Nb_Hf at the 180° domain wall on (100) in polar orthorhombic HfO2 (space group Pca2_1), with the tetragonal pattern kept and the polar layers in register, charge +1, defect at (0, 0, 0) of the non-polar parent's cell, one defect per 51 Å² of wall, wall moving with oxygen staying in its cation tetrahedron by LDA on r2SCAN+rVV10 geometries (remark: not checked against measurements; depends on the cell's width) → barrier to domain-wall motion in the defect-free reference, same wall area 0.316 eV
C substituting for N at the 180° domain wall on (21-30) in wurtzite AlN, an IDB* with a kink every 2½ cells, whose step moves those kinks, at -2% biaxial strain across the polar axis, charge -1, one defect per 81 Å² of wall by r2SCAN+rVV10 (remark: not checked against measurements) → barrier to domain-wall motion in the defect-free reference, same wall area 1.251 eV
Ca substituting for Ga at the 180° domain wall on (10-10) in wurtzite GaN, the zigzag inversion boundary IDB*, charge -1, one defect per 99 Å² of wall, wall moving held flat by PBEsol on r2SCAN+rVV10 geometries (remark: not checked against measurements) → barrier to domain-wall motion in the defect-free reference, same wall area 3.305 eV
W_Hf at the 180° domain wall on (010) in polar orthorhombic HfO2 (space group Pca2_1), with the tetragonal pattern reversed and the polar layers in register, which is locally Pbca, charge +2, defect at (0, 0, 0) of the non-polar parent's cell, one defect per 53 Å² of wall, wall moving with oxygen crossing the cation plane by PBEsol on r2SCAN+rVV10 geometries (remark: not checked against measurements) → barrier to domain-wall motion in the defect-free reference, same wall area 0.806 eV
vacancy of oxygen at the 180-degree domain wall on (100) in polar orthorhombic (Pca21) Hf0.5Zr0.5O2, with the tetragonal pattern kept and the polar layers in register, cations ordered in planes that alternate along c, charge +2, defect at (0.25, 0.75, 0.25) of the non-polar parent's cell, 3-fold O site, one defect per 51 Å² of wall, wall moving with oxygen staying in its cation tetrahedron by r2SCAN+rVV10 (remark: not checked against measurements; depends on the cell's width) → barrier to domain-wall motion in the defect-free reference, same wall area 0.281 eV
Sc in place of Ga paired with O in place of N at the 180° domain wall on (21-30) in wurtzite GaN, an IDB* with a kink every 2½ cells, whose step moves those kinks, charge +1, defect at (0.333, 0.667, 0) and (-0.333, 0.333, 0) of the non-polar parent's cell, one defect per 87 Å² of wall by HSE06 on r2SCAN+rVV10 geometries (remark: not checked against measurements) → barrier to domain-wall motion in the defect-free reference, same wall area 1.137 eV
La_Hf + V_O complex at the (010)-plane 180° domain wall in Pca2₁ orthorhombic Hf0.5Zr0.5O2, with the tetragonal pattern kept and the polar layers in register, cations ordered in planes that alternate along c, charge +1, defect at (0, 0, 0) and (0.25, -0.25, -0.25) of the non-polar parent's cell, 3-fold O site, one defect per 53 Å² of wall, wall moving with oxygen staying in its cation tetrahedron by r2SCAN+rVV10 (remark: not checked against measurements) → barrier to domain-wall motion in the defect-free reference, same wall area 0.141 eV
Y_Zr + V_O complex at the (100)-plane 180° domain wall in Pca2₁ orthorhombic ZrO2, with the tetragonal pattern reversed and the polar layers in register, charge +1, defect at (0, 0, 0) and (-0.25, -0.25, 0.25) of the non-polar parent's cell, 3-fold O site, one defect per 51 Å² of wall, wall moving with oxygen crossing the cation plane by r2SCAN on r2SCAN+rVV10 geometries (remark: not checked against measurements) → barrier to domain-wall motion in the defect-free reference, same wall area 0.071 eV